First-principles data

* In4GaP4Sb (Cm, monoclinic), O on the P site (site 2 of 4), 1/12 substitution: r2SCAN lattice constant a 7.218 Å, lattice constant b 4.167 Å, lattice constant c 17.30 Å, mean distance from the doped site to its 4 nearest neighbours 2.250 Å, change in volume per atom -2.340 %